- La2Ti2O5S (P4/mmm): GGA-PBEsol mean atomic volume 13.4 Å^3/atom
- Sn2GeSiO8 (Pm, #6), (001) plane strained biaxially by +1%: rigid-ion Morse (force field) E(ε) − E(0) 2.340 meV atom⁻¹, mean in-plane stress σ_∥ (positive = tensile) 3.599 GPa
- ZrSiC2 (P3m1, #156): GGA-PBEsol computed E_g 0.55 eV
- Sb4Ga3BN8 (Pm, #6): rev-vdW-DF2 (remark: doubtful: it includes the strain energy of another functional's geometry) formation energy from the elements 0.07 eV atom⁻¹
- rock-salt BiSe: DFT-LDA (remark: doubtful) average v_F 9.996 10⁵ m/s
- SrSnHfZrO6 (R3m), -1% biaxial strain in the (0001) plane: GGA-PBE mean atomic volume 14.5 Å^3/atom
- SrRuS3 (Imma, #74): r²SCAN DOS near E_F (about ±0.2 eV) 0.493 states/eV per atom, near-E_F spin polarization -83.63 %, largest local spin magnetic moment μ_spin 1.068 Bohr magnetons
- ScGe2InTe5 (P3m1, #156): rVV10 mean atomic volume 30.3 Å^3/atom
- LaAgOS (P3m1): r²SCAN computed E_g 0.31 eV
- B4AlNSb4 (R3m): SevenNet-0 (machine-learned potential) formation energy from the elements 0.15 eV atom⁻¹
- In3AsSb2 (Imm2, #44), uniaxial strain ∥ [100]: -0.75%: MACE-MPA-0 (machine-learned potential) lowest zone-centre optic mode frequency (negative when imaginary) 45.39 cm^-1
- BaSrNiO3 (Imm2, #44): GGA-PBE (remark: doubtful) DOS near E_F (about ±0.2 eV) 0.300 states/eV per atom, near-E_F spin polarization -22.17 %
- cubic perovskite PbSnO3 (Pm-3m): DFT-LDA (remark: doubtful) m_h* (harmonic average over directions) 1.416 m_0
- Li2SbTaO6 (R3, #146): DFT-LDA formation energy from the elements -2.43 eV atom⁻¹
- Ti3MoAl8 (Imm2, #44), (001) in-plane biaxial strain of +3%, no out-of-plane cell relaxation: EAM (force field) E(ε) − E(0) 8.331 meV atom⁻¹, mean in-plane stress σ_∥ (positive = tensile) 2.446 GPa
- YAgSTe (Pmm2, #25): WC computed direct band gap 0.589 eV